We ran r2SCAN on La solute in Al (Fm-3m) (remark: this method missed its lab check on differences between solutes) and found that its activation energy for vacancy-mediated diffusion at equilibrium, referenced to the most stable site is 0.84 eV. When a cadmium atom occupying a gallium lattice site complexed with a cadmium atom occupying a gallium lattice site in wurtzite GaN (charge -1, spin 1/2, about Cs symmetry, nucleus: Ga with 4 N at 1.92 to 1.96 Å, 4.59 Å from the atom with the most spin, mean of 2 alike) is calculated with r²SCAN on HSE06 geometries, the nuclear quadrupole coupling constant (NQCC) of gallium-69 is -8.39 MHz and the spin density integrated over the atom's Voronoi cell is 0.000 electrons. When chromium at an interstitial site in W₂N (I4₁/amd) is calculated with PBEsol on r²SCAN geometries (remark: not checked against measurements; the host's order may not be its lowest), the heat of solution of Cr from bulk chromium is 5.33 eV. We ran HSE06 on r²SCAN+rVV10 geometries on monoclinic Hf₀.₅Zr₀.₅O₂, space group P21/c, with Sr on 3.12% and Ta on 6.25% of cation sites (unstressed, disorder represented by a single Zr₁₅Hf₁₄Ta₂SrO₆₄ quasirandom cell) (remark: not checked against measurements) and found that its calculated energy gap (counting any defect levels) is 5.2 eV. When the gas-phase protolysis Rh(CH2CHCHCH2)Cp + CH3OH → Rh(CH2CHCHCH2)(CH3O) + CpH is calculated with PBE0-D3(BJ)//ωB97X-D3(BJ) (remark: the same calculation in ωB97M-V missed its lab check on transition metals' reaction enthalpies), the ΔrH(298 K) is 176.8 kJ/mol. We ran r2SCAN on ZrN (Fm-3m) (sheared along [1-10] on the (110) plane with hydrostatic pressure held at 8 GPa, remaining stresses relaxed, stress and strain referenced to the hydrostatically compressed crystal) (remark: past the first instability in r2SCAN) and found that its stiffness of the softest long-wavelength acoustic mode at a shear strain of 14% is 59.8 GPa and its stiffness of the softest long-wavelength acoustic mode at a shear strain of 17.5% is 22.8 GPa. We ran r²SCAN on HSE06 geometries on a lanthanum atom occupying a hafnium lattice site complexed with a niobium atom occupying a hafnium lattice site in m-HfO₂ (-1 charge state, S = 1/2, symmetry close to C1) and found that its spin population summed over all Hf atoms is 0.06 electrons, its spin population summed over all La atoms is 0.00 electrons, its spin population summed over all Nb atoms is 0.73 electrons and its spin population summed over all O atoms is 0.21 electrons. We ran r²SCAN molecular dynamics on the recoil ejection of SiBr from the surface of H-terminated Si(111) (initially one H per surface Si) with 0.9 H atoms per nm² replaced by Br (18.78 eV center-of-mass recoil of SiBr along the outward normal, with its Si atom 2.26 Å below the highest atom and 3 Si-Si bonds to the substrate, cell area 1.15 nm², T = 0 K, one trajectory) and found that its peak restoring force on the SiBr group is 4.82 eV/Å, its SiBr height relative to its initial position at maximum force is 1.13 Å, its polar emission angle of SiBr on clearing the surface is 0 deg, its in-plane translational energy of SiBr on leaving the surface is 0.00 eV, its ro-vibrational KE of SiBr upon detachment from the surface is 0.13 eV and its substrate kinetic energy as SiBr escapes from the surface is 0.80 eV.